First-principles data

When Pb₄MgSeS₄ [P3m1] is calculated with DFT-r2SCAN, the electronic contribution to the dielectric constant is 9.63.
When Li₂Ni₉Si₃O₁₆ [Cm] is calculated with DFT-r2SCAN, the calculated VBM–CBM gap is 2.01 eV.
When Mg3HgS4 [P-43m] is calculated with PBEsol, with the gap widened to HSE06's, the high-frequency dielectric constant with the band gap corrected to the HSE06 value is 4.5 and the static dielectric constant ε0 with a scissor correction to the HSE06 gap is 8.3.
When FeB₂O₄ [I4̄] is calculated with DFT-HSE06, the cell volume per atom is 8.5 A^3/atom.
We ran r²SCAN+rVV10 on the (111) surface of SrSc2Se4 [P2/m] and found that its VBM depth below vacuum is 5.26 eV.
We ran HSE06+D3 on tungsten ditelluride [R3m] (remark: without LO-TO splitting) and found that its highest-frequency Γ mode without LO–TO splitting is 260 cm-1.
When the PbBi₂O₄(112̄0) surface [R3̄m] is calculated with r²SCAN+rVV10 (remark: perhaps lowered by a distortion), the γ_surf is 0.19 J/m2.
When Be₇SiN₆ [P4̄m2] is calculated with DFT-r2SCAN, the formation energy from the elements is -1.19 eV atom⁻¹.
When Tm₅H₄F₁₁ [P3̄m1] is calculated with DFT-r2SCAN, the cell volume per atom is 13.3 A^3/atom.
When NaNi₄O₈ [P6₃/mmc] is calculated with r²SCAN+U (remark: the magnetic order is undecided), the net magnetization is 0.08 μB per atom.
We ran r²SCAN+rVV10 on LaScTe₆ [Pmmn] and found that its formation energy from the elements is -1.03 eV atom⁻¹.
We ran DFT-r2SCAN on the SrLaNb₂O₃N₃(010) surface [Pm] and found that its γ_surf is 1.28 J/m2.
When SnONH [P2₁/m] (temperature: 300) is calculated with r²SCAN+rVV10, the κL along the highest-κ direction at 300 K (r2SCAN, BTE) is 49.21 W/(m K), the r2SCAN-BTE orientationally averaged lattice thermal conductivity at 300 K in the isotopically pure limit is 35.75 W/(m K), the relative weight of four-phonon processes in the scattering of heat-conducting phonons at 300 K (r2SCAN Boltzmann transport) is 3.9 %, the mean free path above which phonons carry half of the heat at 300 K (Boltzmann transport, r²SCAN) is 117.5 nm, the κL along a at 300 K (BTE, r2SCAN) is 44.45 W/(m K) and the κph(300 K) parallel to b from the Peierls–Boltzmann equation at the r²SCAN level is 49.21 W/(m K).
When the L10 FeNi(100) surface [P4/mmm] is calculated with DFT-r2SCAN, the γ_surf is 2.57 J/m2.
When Pd₂PtAl₆ [P3̄m1] is calculated with DFT-r2SCAN, the ΔR between polarizations at 532 nm is 0 points.
When hauerite (MnS2) [Pa-3] is calculated with DFT-r2SCAN, the highest magnetic moment on any atom is 4.28 μB, the spontaneous magnetization is 0.00 T and the FM stabilisation energy against the most favourable competing order is -115 meV per magnetic atom. Measurements on it find an ordered moment of 5 μB (for Mn, 4.2 K).
When the (001) surface of CdZnCl4 [P-42m] is calculated with r²SCAN+rVV10, the VBM depth below vacuum is 8.12 eV.
When Tl₂InAlTe₄ [P4/nbm] is calculated with r²SCAN+rVV10, the bulk modulus is 28 GPa.
We ran Boltzmann equation in r²SCAN on AgCuSiTe₃ [Cc] (temperature: 300) and found that its κl,avg (300 K, phonon BTE, r2SCAN) is 1.70 W/(m K), its lowest directional κL at 300 K (r2SCAN, phonon BTE) is 1.62 W/(m K), its max-to-min anisotropy ratio of the phonon thermal conductivity at 300 K from r²SCAN BTE calculations is 1.11, its mean relative phonon linewidth at 300 K (BTE, r2SCAN) is 3.55 % and its Wigner coherence term as a fraction of the total lattice thermal conductivity at 300 K (r2SCAN, Boltzmann transport) is 6.07 %.
We ran DFT-r2SCAN on Na₃Fe₂RhAs₃ [Pmmn] and found that its G-modulus is 29 GPa and its E is 72 GPa.
We ran DFT-r2SCAN on the MnNi₄Al₂Ge(011̄8) surface [R3̄m] and found that its work function φ is 4.68 eV.
We ran Boltzmann equation in PET-MAD, on a structure that the potential relaxed and DFT didn't on CdZnSb4 [P21/c] (temperature: 300) and found that its mean lattice thermal conductivity κL at 300 K (BTE, machine learning potential) is 4.59 W/(m K), its lattice thermal conductivity (LTC) along the highest-LTC direction, MLFF-based BTE, 300 K is 5.46 W/(m K), its lattice contribution to the thermal conductivity at 300 K, minimized over direction (Boltzmann equation, ML interatomic potential) is 4.06 W/(m K), its κL anisotropy (max/min) at 300 K from the phonon BTE with an ML potential is 1.34, its average lattice thermal conductivity without isotope scattering at 300 K from the Boltzmann transport equation with a machine-learned interatomic potential is 4.62 W/(m K) and its mean relative phonon linewidth at 300 K (BTE, machine-learning potential) is 1.17 %.
When zinc gallate [P4₁22] is calculated with DFT-r2SCAN, the formation energy from the elements is -1.97 eV atom⁻¹.
We ran DFT-r2SCAN on Mg₂CdV₂O₈ [P2₁/c] and found that its bulk modulus is 64 GPa.